compound; system; theory; remark; C_Q (e²qQ/h) of ¹⁷O [MHz]; asymmetry parameter η of the electric field gradient tensor
a-InGaZnO (In:Ga:Zn = 1:3:2); "O atom (of a hydroxyl; neighbours Ga at 1.95 Å (which has 4 O), Zn at 2.00 Å (5 O), Zn at 2.22 Å (4 O); H at 1.003 Å; 1.0 Å from the defect) at interstitial H (charge +1; as a hydroxyl; nearest metals Ga at 2.3 Å, Zn at 2.4 Å, Zn at 2.5 Å, Zn at 2.7 Å and Ga at 2.9 Å)"; HSE06 on r2SCAN geometries; "such values missed their lab check; a learned potential made the glass; includes a lasting rearrangement of the glass; the sign means little, as η is near 1"; -3.52; 0.90